Within DFT-r2SCAN, heavily O-doped 4H-SiC (P6_3mc) with 6.25% substitution on the C sublattice (3.0×10²¹ cm⁻³) (periodic array of neutral dopants, site beside 4 Si (hexagonal), at the undoped r2SCAN lattice, third-lowest competing form, moved to the site beside 4 Si (quasi-cubic), site symmetry m) (remark: not checked against measurements) is found to have an energy relative to the preferred form with site symmetry m of 0.94 eV, an average bond length around O of 2.021 angstrom, a distance from O to its closest neighboring atom of 1.704 angstrom, a largest distance from O to a nearest neighbor of 2.500 angstrom and a deviation of the oxygen position from the ideal site of 0.70 angstrom.
Within DFT-r2SCAN, β-Ga2O3 (C2/m) with substitutional Re_Ga at a concentration of 1.6×10²¹ cm⁻³ (4.17% of Ga sites) (periodic array of neutral dopants, site beside 6 O, at the undoped r2SCAN lattice, a competing form, site symmetry m) (remark: not checked against measurements) is found to have an energy relative to the preferred form with site symmetry m of 1.01 eV, an average bond length around Re of 2.065 angstrom, a distance from Re to its closest neighboring atom of 1.974 angstrom, a largest distance from Re to a nearest neighbor of 2.129 angstrom and a deviation of the rhenium position from the ideal site of 0.04 angstrom.
4H-SiC (P63mc) with S on 2.78% of the Si sites (1.3×10²¹ cm⁻³) (periodic array of neutral dopants, site beside 4 C (hexagonal), at the undoped r2SCAN lattice, third-lowest competing form, moved to the site beside 4 C (quasi-cubic), site symmetry 3m) was studied in DFT-r2SCAN (remark: not checked against measurements), where its energy relative to the preferred form with site symmetry m equals 0.51 eV, its average bond length around S equals 1.981 angstrom, its distance from S to its closest neighboring atom equals 1.882 angstrom, its largest distance from S to a nearest neighbor equals 2.014 angstrom and its deviation of the sulfur position from the ideal site equals 0.01 angstrom.